Computed values

Within r2SCAN on r2SCAN+rVV10 geometries, a C atom (in a molecule with no bond to the surface; bonded to H, 2 C and Ru; one of 5 alike) of intact adsorbed (2,4-dimethylpentadienyl)(ethylcyclopentadienyl)ruthenium on (101)-oriented α-cristobalite SiO₂ with a single-silanol surface concentration of 4.9 × 10¹⁴ cm⁻² (coverage 0.61 per nm²) is found to have a Bader charge of C (ground state) of -0.14 e, a Bader charge of C (with the core hole, counting its charge) of -1.22 e, an adsorbate's gain of Bader electrons with the core hole (which overstates the charge transfer) of 0.05 and a range of the initial-state C 1s shifts over the like atoms (highest less lowest) of 0.14 eV.